DFT results

compound  symmetry  method  result
Pt6Cu5Si  Cmmm, no. 65  r²SCAN  unscreened intraband plasma energy 5.85 eV; smallest principal Drude plasma energy ħω_p 5.21 eV; −ε_1/ε_2 at 633 nm 0.23; absorptance averaged over the solar spectrum in the opaque limit 35 %; daylight transmission at 10 nm thickness 24 %; hyperbolic spectral bandwidth Δ(ħω) 0.00 eV
ZrNbSi2  Pmc21  r²SCAN  unscreened intraband plasma energy 3.98 eV; smallest principal Drude plasma energy ħω_p 3.70 eV; lowest plasmon energy 18.89 eV; absorptance averaged over the solar spectrum in the opaque limit 44 %; daylight transmission at 10 nm thickness 25 %; hyperbolic spectral bandwidth Δ(ħω) 0.00 eV
NbRhPd2  I4/mmm, no. 139  r²SCAN  unscreened intraband plasma energy 3.54 eV; smallest principal Drude plasma energy ħω_p 3.47 eV; lowest plasmon energy 9.38 eV; absorptance averaged over the solar spectrum in the opaque limit 38 %; daylight transmission at 10 nm thickness 9 %; hyperbolic spectral bandwidth Δ(ħω) 0.00 eV
BaPtAg2In4  R-3m, no. 166  r²SCAN  unscreened intraband plasma energy 5.01 eV; smallest principal Drude plasma energy ħω_p 1.97 eV; lowest plasmon energy 10.54 eV; −ε_1/ε_2 at 633 nm 0.32; absorptance averaged over the solar spectrum in the opaque limit 36 %; daylight transmission at 10 nm thickness 25 %
Pt9CuAl2  P4/mmm, no. 123  r²SCAN  unscreened intraband plasma energy 5.17 eV; smallest principal Drude plasma energy ħω_p 4.57 eV; lowest plasmon energy 20.76 eV; absorptance averaged over the solar spectrum in the opaque limit 34 %; daylight transmission at 10 nm thickness 14 %; hyperbolic spectral bandwidth Δ(ħω) 0.00 eV
K3Sr(BO3)2  P-3m1, no. 164  r²SCAN  unscreened intraband plasma energy 0.99 eV; smallest principal Drude plasma energy ħω_p 0.17 eV; lowest plasmon energy 0.64 eV; threshold photon energy ħω_ib for interband absorption 0.96 eV; width of the transparency window above the plasmon 0.32 eV; absorptance averaged over the solar spectrum in the opaque limit 93 %
HfTi2AlN  Cmcm  r²SCAN  unscreened intraband plasma energy 3.77 eV; smallest principal Drude plasma energy ħω_p 2.03 eV; lowest plasmon energy 15.33 eV; absorptance averaged over the solar spectrum in the opaque limit 48 %; daylight transmission at 10 nm thickness 24 %; hyperbolic spectral bandwidth Δ(ħω) 0.00 eV
LaCu2SnSb  P4/nmm  r²SCAN  unscreened intraband plasma energy 2.87 eV; smallest principal Drude plasma energy ħω_p 1.22 eV; lowest plasmon energy 13.49 eV; absorptance averaged over the solar spectrum in the opaque limit 44 %; daylight transmission at 10 nm thickness 21 %; hyperbolic spectral bandwidth Δ(ħω) 0.18 eV
Ag4Ga3Al  C2/m, no. 12  r²SCAN  unscreened intraband plasma energy 7.80 eV; smallest principal Drude plasma energy ħω_p 6.86 eV; lowest plasmon energy 10.67 eV; −ε_1/ε_2 at 633 nm 1.1; absorptance averaged over the solar spectrum in the opaque limit 19 %; daylight transmission at 10 nm thickness 17 %
La6Pd5Ag  Immm, no. 71  r²SCAN  unscreened intraband plasma energy 4.62 eV; smallest principal Drude plasma energy ħω_p 4.19 eV; lowest plasmon energy 10.61 eV; absorptance averaged over the solar spectrum in the opaque limit 45 %; daylight transmission at 10 nm thickness 23 %; hyperbolic spectral bandwidth Δ(ħω) 0.00 eV
SrCa2Pd7Pt2  R-3m, no. 166  r²SCAN  unscreened intraband plasma energy 3.01 eV; smallest principal Drude plasma energy ħω_p 2.84 eV; lowest plasmon energy 8.61 eV; −ε_1/ε_2 at 633 nm 0.34; absorptance averaged over the solar spectrum in the opaque limit 39 %; daylight transmission at 10 nm thickness 25 %
Mg2IrAl  P6_3/mmc, no. 194  r²SCAN  unscreened intraband plasma energy 5.17 eV; smallest principal Drude plasma energy ħω_p 4.18 eV; lowest plasmon energy 4.17 eV; width of the transparency window above the plasmon 0.00 eV; absorptance averaged over the solar spectrum in the opaque limit 41 %; daylight transmission at 10 nm thickness 30 %
SrLa2MgRh  P4/mmm, no. 123  r²SCAN  unscreened intraband plasma energy 3.06 eV; smallest principal Drude plasma energy ħω_p 2.55 eV; lowest plasmon energy 10.11 eV; −ε_1/ε_2 at 633 nm 0.21; absorptance averaged over the solar spectrum in the opaque limit 43 %; daylight transmission at 10 nm thickness 33 %
Zr2Te  C2/m, no. 12  r2SCAN+rVV10  unscreened intraband plasma energy 2.03 eV; smallest principal Drude plasma energy ħω_p 1.40 eV; lowest plasmon energy 17.74 eV; absorptance averaged over the solar spectrum in the opaque limit 51 %; daylight transmission at 10 nm thickness 32 %; hyperbolic spectral bandwidth Δ(ħω) 0.00 eV
RhAl6Si2  P-62m, no. 189  r²SCAN  unscreened intraband plasma energy 5.32 eV; smallest principal Drude plasma energy ħω_p 4.21 eV; lowest plasmon energy 17.75 eV; absorptance averaged over the solar spectrum in the opaque limit 36 %; daylight transmission at 10 nm thickness 8 %; hyperbolic spectral bandwidth Δ(ħω) 0.00 eV
BaMg2RuGa  P4/mmm, no. 123  r²SCAN  unscreened intraband plasma energy 3.62 eV; smallest principal Drude plasma energy ħω_p 3.27 eV; lowest plasmon energy 11.20 eV; absorptance averaged over the solar spectrum in the opaque limit 60 %; daylight transmission at 10 nm thickness 43 %; hyperbolic spectral bandwidth Δ(ħω) 0.00 eV
BaNiAl9  P6_3/mmc, no. 194  r²SCAN  unscreened intraband plasma energy 4.42 eV; smallest principal Drude plasma energy ħω_p 4.31 eV; lowest plasmon energy 13.25 eV; −ε_1/ε_2 at 633 nm 0.25; absorptance averaged over the solar spectrum in the opaque limit 30 %; daylight transmission at 10 nm thickness 11 %
Ti2Co4GaGe  R-3m, no. 166  r²SCAN  unscreened intraband plasma energy 2.74 eV; lowest plasmon energy 17.13 eV; absorptance averaged over the solar spectrum in the opaque limit 50 %; daylight transmission at 10 nm thickness 14 %; hyperbolic spectral bandwidth Δ(ħω) 0.00 eV; average interband dielectric loss factor ε″ over the 800–2500 nm band 14
Ca4Zn3  R-3m, no. 166  r²SCAN  unscreened intraband plasma energy 2.97 eV; smallest principal Drude plasma energy ħω_p 2.86 eV; lowest plasmon energy 9.62 eV; −ε_1/ε_2 at 633 nm 1.2; absorptance averaged over the solar spectrum in the opaque limit 30 %; daylight transmission at 10 nm thickness 53 %
Mg8Ni2In  C2/m  r²SCAN  unscreened intraband plasma energy 5.04 eV; smallest principal Drude plasma energy ħω_p 4.53 eV; lowest plasmon energy 11.04 eV; −ε_1/ε_2 at 633 nm 0.95; absorptance averaged over the solar spectrum in the opaque limit 23 %; daylight transmission at 10 nm thickness 20 %
Y2Ni3Cu  P6_3/mmc, no. 194  r²SCAN  unscreened intraband plasma energy 3.21 eV; smallest principal Drude plasma energy ħω_p 2.85 eV; lowest plasmon energy 11.07 eV; −ε_1/ε_2 at 633 nm 0.30; absorptance averaged over the solar spectrum in the opaque limit 37 %; daylight transmission at 10 nm thickness 19 %
ZrCu2Al5  I4/mmm  r²SCAN  unscreened intraband plasma energy 5.17 eV; smallest principal Drude plasma energy ħω_p 3.44 eV; lowest plasmon energy 16.81 eV; absorptance averaged over the solar spectrum in the opaque limit 40 %; daylight transmission at 10 nm thickness 17 %; hyperbolic spectral bandwidth Δ(ħω) 0.14 eV
HfPtCuAl  F-43m, no. 216  r²SCAN  unscreened intraband plasma energy 3.30 eV; lowest plasmon energy 15.64 eV; threshold photon energy ħω_ib for interband absorption 0.81 eV; −ε_1/ε_2 at 633 nm 0.22; absorptance averaged over the solar spectrum in the opaque limit 49 %; daylight transmission at 10 nm thickness 34 %
Y2Ir2Cu  C2/c  r²SCAN  unscreened intraband plasma energy 2.94 eV; smallest principal Drude plasma energy ħω_p 2.50 eV; lowest plasmon energy 13.35 eV; absorptance averaged over the solar spectrum in the opaque limit 45 %; daylight transmission at 10 nm thickness 24 %; hyperbolic spectral bandwidth Δ(ħω) 0.00 eV
Au3Sn2  P-3m1, no. 164  r²SCAN  unscreened intraband plasma energy 6.86 eV; smallest principal Drude plasma energy ħω_p 6.70 eV; lowest plasmon energy 10.78 eV; −ε_1/ε_2 at 633 nm 0.79; absorptance averaged over the solar spectrum in the opaque limit 24 %; daylight transmission at 10 nm thickness 17 %
Ta5VW6  Immm, no. 71  r²SCAN  unscreened intraband plasma energy 7.29 eV; smallest principal Drude plasma energy ħω_p 6.98 eV; −ε_1/ε_2 at 633 nm 0.15; absorptance averaged over the solar spectrum in the opaque limit 35 %; daylight transmission at 10 nm thickness 24 %; hyperbolic spectral bandwidth Δ(ħω) 0.00 eV
Ru4GaAl3  Pmmm  r²SCAN  unscreened intraband plasma energy 6.97 eV; smallest principal Drude plasma energy ħω_p 6.36 eV; lowest plasmon energy 2.15 eV; width of the transparency window above the plasmon 0.00 eV; −ε_1/ε_2 at 633 nm 1.2; absorptance averaged over the solar spectrum in the opaque limit 31 %
Sc3Ir7P4  C2/m, no. 12  r²SCAN  unscreened intraband plasma energy 2.72 eV; smallest principal Drude plasma energy ħω_p 2.02 eV; lowest plasmon energy 23.10 eV; absorptance averaged over the solar spectrum in the opaque limit 49 %; daylight transmission at 10 nm thickness 21 %; hyperbolic spectral bandwidth Δ(ħω) 0.00 eV
Au4GaAl  P21/c  r²SCAN  unscreened intraband plasma energy 6.71 eV; smallest principal Drude plasma energy ħω_p 6.22 eV; −ε_1/ε_2 at 633 nm 0.62; absorptance averaged over the solar spectrum in the opaque limit 28 %; daylight transmission at 10 nm thickness 21 %; hyperbolic spectral bandwidth Δ(ħω) 0.00 eV
Nb4NiB  P4/mcc, no. 124  r²SCAN  unscreened intraband plasma energy 2.75 eV; smallest principal Drude plasma energy ħω_p 2.39 eV; lowest plasmon energy 20.20 eV; −ε_1/ε_2 at 633 nm 0.09; absorptance averaged over the solar spectrum in the opaque limit 36 %; daylight transmission at 10 nm thickness 18 %
AgBi2TeS3  R-3m, no. 166  r2SCAN+rVV10  unscreened intraband plasma energy 1.56 eV; lowest plasmon energy 15.94 eV; absorptance averaged over the solar spectrum in the opaque limit 64 %; daylight transmission at 10 nm thickness 39 %; hyperbolic spectral bandwidth Δ(ħω) 0.00 eV; average interband dielectric loss factor ε″ over the 800–2500 nm band 7.6
Sc4Rh2Cu3  C2/m, no. 12  r²SCAN  unscreened intraband plasma energy 3.44 eV; smallest principal Drude plasma energy ħω_p 3.09 eV; lowest plasmon energy 12.39 eV; −ε_1/ε_2 at 633 nm 0.30; absorptance averaged over the solar spectrum in the opaque limit 42 %; daylight transmission at 10 nm thickness 38 %